DFT results

## Hf2Al3C4 (P63/mmc)
DFT (r2SCAN) results
ρλ along the worst axis: 862 ×10⁻¹⁶ Ω m²

## Y2Ta4Zn3N3 (No. 15)
DFT (r2SCAN) results
ρλ along the worst axis: 30.2 ×10⁻¹⁶ Ω m²

## Y2Zn3Si (No. 25)
DFT (r2SCAN) results
ρλ along the worst axis: 22.4 ×10⁻¹⁶ Ω m²

## LaNi2In5 (No. 71)
DFT (r2SCAN) results
ρλ along the worst axis: 22.1 ×10⁻¹⁶ Ω m²

## Ca3Ni6SiB2 (No. 166)
DFT (r2SCAN) results
ρλ along the worst axis: 32.0 ×10⁻¹⁶ Ω m²

## La6YIn (No. 123)
DFT (r2SCAN) results
ρλ along the worst axis: 37.1 ×10⁻¹⁶ Ω m²

## TaNb4In (No. 12)
DFT (r2SCAN) results
ρλ along the worst axis: 19.4 ×10⁻¹⁶ Ω m²

## MoFeNiPt (No. 119)
DFT (r2SCAN) results
ρλ along the worst axis: 16.5 ×10⁻¹⁶ Ω m²
spin polarization of the current: -9 %

## SrFeCoP2 (No. 119)
DFT (r2SCAN) results
ρλ along the worst axis: 46.4 ×10⁻¹⁶ Ω m²

## Mg2Rh5CuSi2 (No. 127)
DFT (r2SCAN) results
ρλ along the worst axis: 29.7 ×10⁻¹⁶ Ω m²

## NaSr2OsO6 (No. 14)
DFT (r2SCAN) results
ρλ along the worst axis: 647 ×10⁻¹⁶ Ω m²
spin polarization of the current: 100 %

## UNiAs2 (No. 129)
DFT (r2SCAN) results
ρλ along the worst axis: 58.0 ×10⁻¹⁶ Ω m²

## Mn3CrSe6 (R3)
DFT (r2SCAN) results
ρλ along the worst axis: 50.6 ×10⁻¹⁶ Ω m²
spin polarization of the current: 100 %

## Cu2MgO4 (No. 160)
DFT (r2SCAN) results
ρλ along the worst axis: 136 ×10⁻¹⁶ Ω m²

## Cu8Ge3 (C2/m)
DFT (r2SCAN) results
ρλ along the worst axis: 13.7 ×10⁻¹⁶ Ω m²

## Mg2Pd2Au3 (No. 12)
DFT (r2SCAN) results
ρλ along the worst axis: 13.9 ×10⁻¹⁶ Ω m²

## LaRu4Ge6 (I-42m)
DFT (r2SCAN) results
ρλ along the worst axis: 32.8 ×10⁻¹⁶ Ω m²

## AlZr4N2S (No. 187)
DFT (r2SCAN) results
ρλ along the worst axis: 37.5 ×10⁻¹⁶ Ω m²

## Y2SnS (No. 160)
DFT (r2SCAN) results
ρλ along the worst axis: 24.9 ×10⁻¹⁶ Ω m²

## CaInAl (No. 187)
DFT (r2SCAN) results
ρλ along the worst axis: 17.0 ×10⁻¹⁶ Ω m²

## YMnCo3B (No. 191)
DFT (r2SCAN) results
ρλ along the worst axis: 27.9 ×10⁻¹⁶ Ω m²

## CaCuSn4 (No. 63)
DFT (r2SCAN) results
ρλ along the worst axis: 38.3 ×10⁻¹⁶ Ω m²

## Hf4C2PS (No. 187)
DFT (r2SCAN) results
ρλ along the worst axis: 38.4 ×10⁻¹⁶ Ω m²

## La2CoSi2 (No. 12)
DFT (r2SCAN) results
ρλ along the worst axis: 151 ×10⁻¹⁶ Ω m²